Calculated properties

With HSE06, we obtain for the (C(Al)–La(Al)) defect complex in alpha-aluminum oxide (R-3c) (minimum-energy configuration at every charge state) (remark: the supercell may bias an open shell's anisotropy; not checked against measurements) a lowest diagonal component of the elastic dipole tensor in its principal axes, for charge state +2 and a Fermi level at the valence band edge (positive if it swells the crystal) of 17.6 eV, an intermediate principal double-force moment of the defect (elastic dipole, positive = expansive), charge +2, Fermi level at the top of the valence band of 28.8 eV and a P_max(q = +2, EF = E_VBM), largest eigenvalue of the elastic dipole tensor (positive = expansion) of 45.6 eV.
Calculations on the (C(O)–Mg(Si)) defect complex in α-quartz silicon dioxide (P3221) (minimum-energy configuration at every charge state) with DD-r2SCAN (remark: the supercell may bias an open shell's anisotropy; depends on the cell's size; not checked against measurements) yield a lowest diagonal component of the elastic dipole tensor in its principal axes, for charge state -1 and a Fermi level at the valence band edge (positive if it swells the crystal) of -13.9 eV, an intermediate principal double-force moment of the defect (elastic dipole, positive = expansive), charge -1, Fermi level at the top of the valence band of 1.3 eV and a P_max(q = -1, EF = E_VBM), largest eigenvalue of the elastic dipole tensor (positive = expansion) of 17.0 eV.
Calculations on the (Si(Hf)–Sr(Hf)) defect complex in hafnia (HfO2) (Pca21) (minimum-energy configuration at every charge state) with DD-r2SCAN (remark: not checked against measurements) yield a lowest diagonal component of the elastic dipole tensor in its principal axes, for charge state -2 and a Fermi level at the valence band edge (positive if it swells the crystal) of -0.4 eV, an intermediate principal double-force moment of the defect (elastic dipole, positive = expansive), charge -2, Fermi level at the top of the valence band of 20.1 eV and a P_max(q = -2, EF = E_VBM), largest eigenvalue of the elastic dipole tensor (positive = expansion) of 27.2 eV.
With DD-r2SCAN, we obtain for the (As(N)–Ca(Ga)) defect complex in gallium(III) nitride (GaN) (minimum-energy configuration at every charge state) (remark: not checked against measurements) a lowest diagonal component of the elastic dipole tensor in its principal axes, for charge state +1 and a Fermi level at the valence band edge (positive if it swells the crystal) of 22.2 eV, an intermediate principal double-force moment of the defect (elastic dipole, positive = expansive), charge +1, Fermi level at the top of the valence band of 35.3 eV and a P_max(q = +1, EF = E_VBM), largest eigenvalue of the elastic dipole tensor (positive = expansion) of 42.6 eV.
Calculations on Al on Ga's site next to Mg on Ga's site in beta-Ga2O3 (C2/m) (in its lowest form at each charge) with HSE06 (remark: not checked against measurements) yield a lowest diagonal component of the elastic dipole tensor in its principal axes, for charge state -1 and a Fermi level at the valence band edge (positive if it swells the crystal) of -0.9 eV, an intermediate principal double-force moment of the defect (elastic dipole, positive = expansive), charge -1, Fermi level at the top of the valence band of -0.5 eV and a P_max(q = -1, EF = E_VBM), largest eigenvalue of the elastic dipole tensor (positive = expansion) of 0.0 eV.